Computed values

| Crystal | Space group | Theory | Remark | Alloy formation enthalpy from the Cm parent compounds Ti$_2$Nb$_4$Ni$_9$ and Zr$_4$Ti$_2$Ni$_9$ [meV/atom] |
|---|---|---|---|---|
| monoclinic Zr$_3$Ti$_2$NbNi$_9$ | Cm | DFT-HSE06 | doubtful: it includes the strain energy of another functional's geometry | 8.213 |